low-density non-crystalline InGaZnO4 (mass density 5.53 g/cm³), O atom (bonded to 1 In, 1 Ga and 1 Zn; 3.73 Å from the defect) at interstitial H (charge +1; as a hydroxyl; nearest metals Zn at 2.3 Å, Ga at 2.5 Å, In at 2.6 Å, Zn at 2.8 Å and In at 2.9 Å) / r2SCAN meta-GGA (remark: not checked against measurements; a learned potential made the glass; without the cell's charged background, about 0.2 eV higher per unit of positive charge; with the core hole its sign may differ) / initial-state O 1s binding-energy shift (relative to its element's mean in the defect-free film) -0.19 eV / initial-state O 1s binding-energy shift (relative to the same atom without the defect) 0.05 eV